compound; space group; method; result
NaSbTe2; C2/c, monoclinic; LDA; lowest optical-branch frequency at the BZ center (negative for an imaginary mode) 23.75 1/cm
Pt8GaGe2; Immm, orthorhombic; PBEsol; lowest optical-branch frequency at the BZ center (negative for an imaginary mode) 52.77 1/cm
CoAgInBi; Pmn21, orthorhombic; PET-OMat-S (machine-learned potential); lowest optical-branch frequency at the BZ center (negative for an imaginary mode) 36.95 1/cm
ordered Sn0.5Ge2.5N4; F-43m, cubic; PET-OMAD-S (machine-learned potential); lowest optical-branch frequency at the BZ center (negative for an imaginary mode) 149.4 1/cm
V7W5; Cmmm, orthorhombic; PET-OMat-S (machine-learned potential); lowest optical-branch frequency at the BZ center (negative for an imaginary mode) 69.28 1/cm
Cr3Co13; Amm2; PET-OMat-S (machine-learned potential); lowest optical-branch frequency at the BZ center (negative for an imaginary mode) 108.9 1/cm
B5PBi2Sb2; Imm2, orthorhombic; PET-OMAD-S (machine-learned potential); lowest optical-branch frequency at the BZ center (negative for an imaginary mode) 55.91 1/cm
BaSr2Sc4O9; R-3m, rhombohedral; PBEsol; "lowest optical-branch frequency at the BZ center (negative for an imaginary mode) -179.9 1/cm; relative permittivity εr (electronic contribution, averaged over directions) 4.539; static refractive index n(0) averaged over directions 2.130; optical birefringence (extraordinary minus ordinary) 0.075"
Cd2SnS3; P-3m1, trigonal; MACE-MPA-0 (machine-learned potential); lowest optical-branch frequency at the BZ center (negative for an imaginary mode) 53.32 1/cm
C15H10O2; P-1; PET-OMat-S+D3(BJ) (machine-learned potential); lowest optical-branch frequency at the BZ center (negative for an imaginary mode) 41.65 1/cm
MgZr4Co5; P4/mmm; EAM (force field); lowest optical-branch frequency at the BZ center (negative for an imaginary mode) 59.45 1/cm
YAu4Ag2; I4/mmm; PET-MAD-S 1.6 (machine-learned potential); lowest optical-branch frequency at the BZ center (negative for an imaginary mode) 46.02 1/cm